DFT results

compound & space group & system & theory & remark & surface energy [J/m2] & measured \\
\hline
ordered CdS0.5Se0.5 (100) & #31 & 6.3 Å thick film & r2SCAN & - & 0.43 & - \\
CGe2Si2Sn (010) & #8 & 7.4 Å thick film & PBE & - & 0.66 & - \\
rock-salt CV (001) & - & 18.5 Å thick film & PBEsol & - & 1.48 & CV (Fm-3m): mean surface energy = 1.35 J/m² \\
ordered In0.5Al0.5N (010) & #26 & 17.4 Å thick film & PBE & - & 1.45 & - \\
clinocervantite (O2Sb) & - & (001) slab, 3.9 Å thick film & MACE-MPA-0 (machine-learned potential) & - & 0.61 & - \\
CsCl-type CsI (110) & #221 & 15.9 Å thick film & LDA & doubtful: it includes the strain energy of another functional's geometry & 0.19 & - \\
stishovite (O2Si) & #136 & (110) slab, 6.0 Å thick film & MACE-MPA-0+D3(BJ) (machine-learned potential) & - & 1.22 & O2Si (amorphous): mean surface energy = 0.259 J/m² (296 K, surface enthalpy, dried precipitated silica gel, heat of solution calorimetry) \\
HfN3NbTi (010) & #44 & 6.5 Å thick film & vdW-DF & doubtful: it includes the strain energy of another functional's geometry & 1.34 & - \\